We ran PBEsol on tungsten at the silicon position in cobalt monosilicide (CoSi) (#198) (remark: not checked against measurements) and found that its formation energy relative to that of W's most stable site (extreme Co-rich limit, where a native defect costs no energy) is 0.00 eV, its formation energy relative to that of W's most stable site (extreme Si-rich limit, where a native defect costs no energy) is 1.60 eV and its formation energy relative to that of W's most stable site (chemical potentials midway between their two extremes) is 0.00 eV.

When the TeI2⁻ + I dissociation channel of electron attachment to an isolated TeI3 molecule is calculated with CCSD(T)//ωB97X-D3(BJ) (remark: not checked against measurements), the thermochemical threshold energy at 0 K is -2.13 eV.

When the bond scission of adsorbed CH3CNHCH3 that gives CH3CNHCH2* and H* on rhodium (111) is calculated with RPBE//rev-vdW-DF2 (remark: not checked against measurements), the reaction energy (each species adsorbed separately) is 0.20 eV.

We ran HISS on the F_O defect in a-In-Zn-O (In/Zn = 1/5) (at an O site originally bonded to Zn at 1.90 Å, Zn at 1.91 Å, Zn at 1.92 Å, In at 2.30 Å, Fermi level at the conduction band minimum, against ½F2 and ½O2) (remark: a learned potential made the glass; not checked against measurements; one site in one model; may include the glass's own relaxation) and found that its formation energy (charge +1) is -0.35 eV.

When a free pair of neutral hydrogen and tungsten atoms (lowest electronic state found, relative to the separate atoms) is calculated with scalar-relativistic LDA (remark: not checked against measurements), the interaction energy (0.07 Å apart) is 8086.9 eV, the interaction energy (0.1 Å apart) is 4608.5 eV, the interaction energy (0.125 Å apart) is 3158.7 eV, the interaction energy (0.15 Å apart) is 2266.3 eV, the interaction energy (0.2 Å apart) is 1262.8 eV and the interaction energy (0.25 Å apart) is 765.0 eV.

When the etch step (*O)3Si(SH) + HF(g) → (*O)3SiF + H2S(g) (HF replacing SH) on α-cristobalite SiO2(101) at a single-silanol coverage of 4.9 groups/nm² (1.63 nm² cell) is calculated with HSE06-D3(BJ)//r2SCAN+rVV10, the computed gap of the thin slab with its surface states (before the step) is 6.45 eV, the highest occupied level of the slab (before the step, relative to vacuum) is -7.90 eV, the lowest unoccupied level of the slab (before the step, relative to vacuum) is -1.45 eV, the computed gap of the thin slab with its surface states (at the transition state) is 7.19 eV, the computed gap of the thin slab with its surface states (after the step, with any gaseous product gone) is 7.64 eV and the highest occupied level of the slab (after the step, with any gaseous product gone, relative to vacuum) is -9.11 eV.

When the gas-phase reaction SiI(OMe)3 → Si(OMe)3 + I is calculated with a collision-limit estimate on PBE0-D3(BJ) (remark: not checked against measurements), the log10 of an upper bound on the high-pressure rate constant in s⁻¹ (200 °C) is -20.3, the log10 of an upper bound on the high-pressure rate constant in s⁻¹ (300 °C) is -13.8 and the log10 of an upper bound on the high-pressure rate constant in s⁻¹ (400 °C) is -9.3.

When bis(ethylcyclopentadienyl)ruthenium adsorbed on a full inhibitor layer of butanethiol (bound by BuSH → C4H9S* + ½ H2; 5.9 per nm²), less one molecule per cell, on bare Mo(110) surface (1.54 nm² cell, gas at 10 Pa) is calculated with transition-state theory on rev-vdW-DF2//r2SCAN+rVV10 (remark: not checked against measurements; with estimated vibrations), the log10 of the equilibrium fractional coverage by the intact molecule, ignoring reactions (250 °C) is -9.2.

We ran B2GP-PLYP-D3(BJ)//ωB97X-D3(BJ) on the gas-phase dissociative ionization e⁻ + VO(OH) → VO⁺ + OH + 2 e⁻ (remark: not checked against measurements) and found that its thermochemical threshold energy at 0 K is 11.69 eV.

When hydrogen interstitial (H_i) in amorphous In-Ga oxide with In:Ga = 2:1 (180-atom sample no. 5) is calculated with r2SCAN + transition-state theory (remark: a learned potential made the glass; the activation energy is too high, to judge by measurements), the activation energy of the defect's diffusivity (charge +1, 100 to 400 °C) is 1.29 eV and the log10 of the diffusivity's Arrhenius prefactor in cm²/s (charge +1, 100 to 400 °C) is -1.4.

When the reaction Mo(NH3)(OH)* → Mo(NH2)(OH)* + H* on Mo/N-terminated β-Mo2N(001) is calculated with harmonic transition-state theory on optB88-vdW//rev-vdW-DF2 (remark: the same calculation in rev-vdW-DF2 missed its lab check on barriers; the program warned about an electronic state), the log10 of the backward rate constant in s⁻¹ (300 °C, per site at unit coverages) is -2.3.

When SiHFBr⁻ formation by gas-phase elimination of atomic Br from SiHFBr2⁻ is calculated with ωB97M-V//ωB97X-D3(BJ) (remark: not checked against measurements), the dissociation energy at 0 K is 2.40 eV.

When gaseous W(O)H2 (name: dihydridooxotungsten) is calculated with ωB97X-D3(BJ), the W-O distance is 1.672 Å, the W-H distance (center to ligand) is 1.754 Å, the H-W-H angle is 127 degrees and the H-W-O angle is 117 degrees.

When a complex of oxygen in an interstitial position and hydrogen in an interstitial position in zinc-blende SiGe (#216) (an ordered alloy, charge +1, C1 symmetry, local vibrational mode: the 3rd highest of 5 found about its light atoms) is calculated with PBEsol at r2SCAN's lattice (remark: further local modes may be missing), the harmonic wavenumber (64-site cell, one k-point) is 719 cm-1.

When an unsupported 8-cation-layer (011) slab cleaved from ferroelectric o-ZrO2 (Pca21) (polar axis c, with 3 HCl taken up on each face per 38 Å² cell) is calculated with r2SCAN+rVV10 (remark: not checked against measurements), the energy of the crystal that it was cut from relative to the bulk monoclinic (P21/c) phase is 34.8 meV per cation.

When antipolar orthorhombic (Pbca) ZrO2 with Y on 6.25% of the cation sites and Nb on 6.25% of the cation sites (stress-free, one quasi-random Zr28Y2Nb2O64 cell) is calculated with HSE06 on r2SCAN+rVV10 geometries (remark: not checked against measurements), the computed band gap (counting any defect levels) is 4.72 eV.

We ran optB88-vdW on rev-vdW-DF2 geometries on an ordered monolayer of the sulfonic acid C10H5F17O3S (R-SO3H → RSO3* + ½ H2, R = 1H,1H,2H,2H-perfluorodecyl) on pristine W(110) (2.36 molecules per nm², 1 per cell) (remark: this kind of calculation missed its lab check; such changes were mostly too negative; noisy by about 0.05 eV) and found that its change in work function on coating is -1.72 eV.

We ran HSE06 ΔSCF on r2SCAN geometries on a Zn atom (neighbours O at 1.95, 1.96, 2.00 and 2.12 Å; nearest metal Zn at 2.82 Å) in amorphous In-Zn-O with In:Zn = 1:1 (defect-free, quenched sample 1) (remark: not checked against measurements; a learned potential made the glass) and found that its core-level Zn 2p binding-energy shift (relative to its element's mean in the defect-free film) is 0.25 eV.

We ran PBEsol on charge-compensated Y/Ce co-doped polar orthorhombic ZrO2 (Pca2_1) with Y on 6.25% and Ce on 3.12% of cation sites and vacancies on 1.56% of O sites (stress-free, one quasi-random Zr29Y2CeO63 cell, uniform polarization reversal through the tetragonal structure) (remark: the same calculation in r2SCAN+rVV10 missed its lab check; real films switch at far lower fields) and found that its intrinsic coercive field from the path's steepest slope (forward) is 7.1 MV/cm and its intrinsic coercive field from the path's steepest slope (backward) is 4.9 MV/cm.

We ran DD-PBE0 on interstitial O in amorphous InGaZnO4 (at a site where it rests at charge 0 as a peroxide ion, with O bonded to In at 2.12 Å, In at 2.16 Å, and O bonded to In at 2.11 Å, Fermi level at the conduction band minimum, against ½O2) (remark: a learned potential made the glass; not checked against measurements, and a related check on crystals missed; a single hole may be bound too weakly; one site in one model) and found that its formation energy (charge -1) is -0.41 eV.

We ran optB88-vdW on rev-vdW-DF2 geometries on an ordered monolayer of the amine C12H27N (R-NH2 → RNH2*, R = dodecyl) on bare Co(0001) (3.81 molecules per nm², 1 per cell) (remark: not checked against measurements; noisy by about 0.05 eV) and found that its work function of the uncoated surface is 5.23 eV.

When the Σ5 (001) twist grain boundary in CsCl-type NiAl is calculated with PBEsol (remark: not checked against measurements), the grain boundary energy is 1.129 J/m².

We ran r2SCAN on F on O's site in amorphous In-Ga oxide (In:Ga = 1:5) (charge -1, as a fluoride ion, with two electrons trapped near it, with F bonded to Ga at 1.91 Å, Ga at 1.92 Å, Ga at 2.33 Å) (remark: a learned potential made the glass) and found that its highest harmonic wavenumber of the defect's atoms, with the host held is 493 cm-1 and its Bader charge of that F is -0.79 e.

When the gas-phase reaction SnMe2(OH)2 → SnMe2(OH) + OH is calculated with a collision-limit estimate on CCSD(T)//PBE0-D3(BJ) (remark: not checked against measurements), the log10 of an upper bound on the high-pressure rate constant in s⁻¹ (200 °C) is -26.1, the log10 of an upper bound on the high-pressure rate constant in s⁻¹ (300 °C) is -18.4 and the log10 of an upper bound on the high-pressure rate constant in s⁻¹ (400 °C) is -13.0.

When dissociative ionization of gaseous SiHFClBr into SiHFBr + Cl⁺ + 2 e⁻ by electron impact is calculated with PBE0-D3(BJ)//ωB97X-D3(BJ) (remark: not checked against measurements), the thermochemical threshold energy at 0 K is 17.68 eV.

We ran HSE06 on r2SCAN+rVV10 geometries on wurtzite AlN with Gd on 16.7% of the cation sites ((0001) film at +1% biaxial strain, one quasi-random Al40Gd8N48 cell, lowest unconstrained path found for polarization reversal in 48 formula units) (remark: not checked against measurements) and found that its switching barrier is 58.4 meV per formula unit.

We ran CCSD(T)//ωB97X-D3(BJ) on the SiClI⁻ + I dissociation channel of electron attachment to an isolated SiClI2 molecule (remark: not checked against measurements) and found that its thermochemical threshold energy at 0 K is -0.12 eV.

When an ordered monolayer of the alkyne C14H26 (R-C≡CH → RCC* + ½ H2, R = dodecyl) on pristine Ru(0001) (3.97 molecules per nm², 1 per cell) is calculated with optB88-vdW on rev-vdW-DF2 geometries (remark: not checked against measurements), the reaction energy per molecule (from the uncoated surface and the gas, negative if favourable) is -3.72 eV.

When LiCu2Ge (#225) is calculated with r2SCAN + Boltzmann transport with electron-phonon scattering (remark: this method missed its lab check on Hall coefficients for a constant mean free path), the ordinary weak-field Hall coefficient at 295 K (negative if electron-like) is 1.33 ×10⁻¹⁰ m³/C and the phonon-limited Hall mobility at 295 K is 19 cm²/(V s).

We ran HSE06 on aluminum at the hafnium position in tetragonal hafnia and found that its distance from the Al atom to its nearest neighbour, O (charge +1) is 1.80 Å, its displacement of the Al atom from the lattice site (charge +1) is 0.56 Å, its distance from the Al atom to its nearest neighbour, O (charge -1) is 1.84 Å and its displacement of the Al atom from the lattice site (charge -1) is 0.01 Å.

When an oxygen–aluminum divacancy in theta-aluminum oxide (charge +1, spin 1, on the Al site with 4 O at a mean 1.77 Å and the O site with 3 Al at a mean 1.83 Å, about C1 symmetry, nucleus: O with 4 Al at 1.80 to 2.03 Å, 2.63 Å from the atom with the most spin) is calculated with r2SCAN on HSE06 geometries, the quadrupole coupling eQVzz/h of ¹⁷O is -0.87 MHz and the net spin on the atom (in its Voronoi cell) is 0.034 electrons.

When an H atom (of a hydroxyl; nearest O at 0.978 and 2.14 Å; its O has Zn at 2.02 Å (which has 3 O), Zn at 2.06 Å (5 O), In at 2.29 Å (5 O)) at interstitial H (charge -1; as a hydroxyl; nearest metals Zn at 2.3 Å, Zn at 2.3 Å, Zn at 2.5 Å, In at 2.7 Å and In at 3.1 Å) in amorphous indium gallium zinc oxide with an atomic ratio of In:Ga:Zn = 4:2:3 is calculated with HSE06 on r2SCAN geometries (remark: such values missed their lab check, which had only other elements; a learned potential made the glass; it may ionize in a larger cell; metals trap two of the electrons, and in HSE06 such forms are almost never as stable as charge +1), the quadrupole coupling C_Q of ²H is 0.260 MHz and the field-gradient asymmetry η is 0.01.